Calculated properties

DFT-PBEsol predicts that calcium magnesium fluoride (Ca2MgF6) (Immm, #71) has a volume of 12.2 Å³/atom.
DFT-r2SCAN gives W2Mo5 (C2/m) (at 2.5 GPa) a longest distance from W to its first shell of neighbours of 2.736 Å and a change in volume of -0.858 %.
PW91 predicts that strontium manganese iron oxide (Sr2MnFeO6) (P4/mmm, #123) (+0.8% isotropic strain within the (100) plane) has a theoretical band gap of 0.00 eV.
DFT-PBE gives Fe2Li2PAs (P4mm, #99) (alternating spin-up and spin-down (001) planes) a density of states within about 0.4 eV of the Fermi level of 0.557 states/eV per atom, a largest spin moment on one atom of 0.000 μB and an energy relative to the ferromagnetic start of 2.37 meV per Fe atom.
DFT-PBEsol predicts that TaRuCN (P6_3mc, #186) (same cell size and shape as RuMoCN) has a density of states within about 0.2 eV of the Fermi level of 0.593 states/eV per atom.
PBE0@PBE predicts that SrK4Se2F2 (P4/mmm, #123) (uniaxial [001] strain of +1.2%) has a theoretical smallest direct gap of 2.965 eV.
Stillinger-Weber (force field) predicts that ordered CdS0.1Se0.9 (Cm, #8) (+1.5% shear deformation between [010] and [100]) has an energy relative to the unstrained cell of 0.692 meV/atom and a shear stress of 0.505 GPa.
DFT-PBEsol predicts that thorium manganese silicide (ThMn2Si2) (I4/mmm, #139) (remark: not the ground state; without LO-TO splitting) has a highest zone-center phonon frequency of 388 cm-1.
MACE-MPA-0 (machine-learned potential) predicts that TiO2 (titania) (P3_121, #152) (uniaxial [0001] strain of +1.5%) has an energy relative to the unstrained cell of 0.608 meV/atom and a uniaxial stress, positive in tension of 0.663 GPa.
DFT-PBEsol predicts that lanthanum nickel arsenide (LaNi2As2) (I4/mmm, #139) has a density of states within about 0.2 eV of the Fermi level of 0.430 states/eV per atom.
MS2 predicts that δ-molybdenum mononitride (P6_3mc, #186) (uniaxial [0001] strain of -3%) has a density of states within about 0.4 eV of the Fermi level of 0.357 states/eV per atom.
DFT-PBEsol predicts that SnWO5 (Pm) (+4.5% shear strain between [001] and [010]) (remark: doubtful: the cells may differ in a second way, such as a distortion that only some of them made, so their differences needn't come from the stated change) has a theoretical band gap of 0.62 eV.